| formula | space group | case | method | remark | result |
|---|---|---|---|---|---|
| Cs2NbF4 | I4/mmm | - | PET-OMat-S (machine-learned potential) | - | GH 11.59 GPa; isotropic Young's modulus in the Voigt–Reuss–Hill (VRH) scheme 30.96 GPa; maximum zone-centre phonon frequency ω_max of the modelled cell 473.1 1/cm; VRH Poisson's ratio 0.336 |
| Al3PSb2 | I-4m2, #119 | -1.5% biaxial strain parallel to (001) | PBEsol | - | volume per atom 25.5 Å³/atom |
| Cd3Sn3Se2Te4 | C2/m | - | HSE06 | - | formation energy -0.37 eV atom⁻¹ |
| TiPt2Se6 | P-3m1 | at 8 GPa | rVV10 | - | volume per atom 19.9 Å³/atom |
| Li6OTe2 | P-3m1 | - | PBEsol | - | bulk modulus B0 36 GPa |
| Ta7Pt | I4/mmm, #139 | uniaxially strained by -1.5% along [100] | r2SCAN | without LO-TO splitting | highest-frequency Γ mode without LO–TO splitting 193 1/cm |
| Sc2ZrN2 | R-3m, #166 | - | rVV10 | without LO-TO splitting | highest-frequency Γ mode without LO–TO splitting 488 1/cm |
| In3NbTe2 | I4/mmm, #139 | lattice parameters set to In3SbTe2 values | r2SCAN | without LO-TO splitting | highest-frequency Γ mode without LO–TO splitting 168 1/cm |
| NiFBr | P21/m, #11 | - | BEEF-vdW | - | maximum local spin moment 1.527 μB |
| ZrSe | P4/nmm, #129 | - | HSE06 | - | N(E) within ~0.4 eV of EF 0.476 states/eV per atom |
| ZnGa2O4 spinel | - | uniaxially strained by -1.5% along [110] | BEEF-vdW | - | volume per atom 10.8 Å³/atom |
| AlB2PAs2 | Imm2, #44 | +3.6% uniaxial deformation along [010], cell otherwise fixed | PET-OMat-S (machine-learned potential) | without LO-TO splitting | highest-frequency Γ mode without LO–TO splitting 629 1/cm |